Q: What does LAK give for SrTiO3 (I4/m, No. 87)?
A: The orientationally averaged effective hole mass (harmonic average) is 2.219 mₑ.

Q: What does DFT (LDA) give for CaBi2S4 (R-3m, No. 166)?
A: The orientationally averaged effective hole mass (harmonic average) is 0.233 mₑ, the Voigt–Reuss–Hill shear modulus is 32.67 GPa, the aggregate Young's modulus Y (VRH) is 82.06 GPa, the c11 is 111.0 GPa and the c12 is 34.06 GPa.

Q: What does DFT (PBEsol) give for LuSiO (R-3m, No. 166)?
A: The orientationally averaged effective hole mass (harmonic average) is 0.544 mₑ, the Voigt–Reuss–Hill shear modulus is 71.96 GPa, the aggregate Young's modulus Y (VRH) is 179.4 GPa, the c11 is 220.7 GPa and the c12 is 89.20 GPa.

Task: estimate the rev-vdW-DF2 result for cinnabar (HgS) (+1.5% shear deformation between [1-100] and [11-20]).
Answer: orientationally averaged effective hole mass (harmonic average) 1.044 mₑ, E(ε) − E(0) 0.247 meV per atom and shear component of the stress tensor 0.219 GPa

Q: What does DFT (r2SCAN) give for Mg2NiO4 (Imma, No. 74) (remark: doubtful)?
A: The orientationally averaged effective hole mass (harmonic average) is 2.072 mₑ.

Task: estimate the rVV10 result for C2H6Mg (P21/c, No. 14) (remark: doubtful).
Answer: orientationally averaged effective hole mass (harmonic average) 2.048 mₑ

Q: What does rVV10 give for C26H8I2F14N2O4 (P-1, No. 2) (remark: doubtful)?
A: The orientationally averaged effective hole mass (harmonic average) is 4.402 mₑ.

Q: What does HLE17 give for PbZn5S5Se (P3m1)?
A: The orientationally averaged effective hole mass (harmonic average) is 0.720 mₑ.

Task: estimate the BEEF-vdW result for LiNbO3-type ZnSnO3 (R3c, No. 161) ((11-20) biaxial strain, ε = +1.5%).
Answer: orientationally averaged effective hole mass (harmonic average) 2.599 mₑ, E(ε) − E(0) 3.942 meV per atom and mean in-plane stress σ_∥ (positive = tensile) 3.707 GPa

Task: estimate the rVV10 result for C4H11NO2 (P21/c) (at 4.5 GPa) (remark: doubtful: two programs disagree under rVV10).
Answer: orientationally averaged effective hole mass (harmonic average) 1.698 mₑ

Q: What does DFT (PBEsol) give for Mg3Cd3S4Se2 (P3m1) (+1.5% biaxial strain in the (0001) plane)?
A: The orientationally averaged effective hole mass (harmonic average) is 0.465 mₑ, the E(ε) − E(0) is 2.760 meV per atom and the mean in-plane stress σ_∥ (positive = tensile) is 1.266 GPa.

Task: estimate the DFT (r2SCAN) result for MgCdSeTe (R3m).
Answer: orientationally averaged effective hole mass (harmonic average) 0.314 mₑ

Task: estimate the r²SCAN+rVV10 result for Bi4Se7S (Cm, No. 8).
Answer: orientationally averaged effective hole mass (harmonic average) 0.254 mₑ

Task: estimate the hybrid DFT (HSE06) result for dolomite CaMgC2O6 (R-3) (+1.6% uniaxial strain along [11-20]) (remark: doubtful).
Answer: orientationally averaged effective hole mass (harmonic average) 3.745 mₑ

Q: What does r²SCAN+rVV10 give for Ba2CrNbO6 (Fm-3m, No. 225) (under uniaxial strain of +1.6% in the [111] direction, other dimensions fixed) (remark: not the ground state; doubtful)?
A: The orientationally averaged effective hole mass (harmonic average) is 2.913 mₑ.

Q: What does DFT (LDA) give for GaAlSe2 (P-6m2)?
A: The orientationally averaged effective hole mass (harmonic average) is 0.280 mₑ.

Q: What does WC give for TlVF8 (Amm2, No. 38) (remark: doubtful)?
A: The orientationally averaged effective hole mass (harmonic average) is 1.748 mₑ.

Q: What does MS0 give for CdInGaGeN4 (I-4, No. 82) ([100] axis strained uniaxially by -3%)?
A: The orientationally averaged effective hole mass (harmonic average) is 0.319 mₑ, the E(ε) − E(0) is 5.024 meV per atom and the applied uniaxial stress (σ > 0 for tension) is -3.923 GPa.

Q: What does DFT (r2SCAN) give for Mg2GaAl3O8 (R3m, No. 160) ((10-10) biaxial strain, ε = +2.4%)?
A: The orientationally averaged effective hole mass (harmonic average) is 1.564 mₑ, the E(ε) − E(0) is 12.77 meV per atom and the mean in-plane stress σ_∥ (positive = tensile) is 8.857 GPa.

Task: estimate the rVV10 result for C5FeO5 (C2/c, No. 15) (under an applied pressure of 1.5 GPa) (remark: doubtful).
Answer: orientationally averaged effective hole mass (harmonic average) 5.216 mₑ

Q: What does SCAN give for PbIn2Te4 (I422, No. 97)?
A: The orientationally averaged effective hole mass (harmonic average) is 0.546 mₑ.

Task: estimate the AM05+U result for Cs2Li2NiPdSe4 (Pmm2, No. 25).
Answer: orientationally averaged effective hole mass (harmonic average) 0.961 mₑ

Task: estimate the DFT (r2SCAN) result for Ag2AlGaSe4 (I-4, No. 82) ((001) biaxial strain, ε = -0.8%).
Answer: orientationally averaged effective hole mass (harmonic average) 0.379 mₑ, E(ε) − E(0) 0.550 meV per atom and mean in-plane stress σ_∥ (positive = tensile) -0.440 GPa

Q: What does MS0 give for BiNbO4 (I41/amd, No. 141)?
A: The orientationally averaged effective hole mass (harmonic average) is 0.620 mₑ.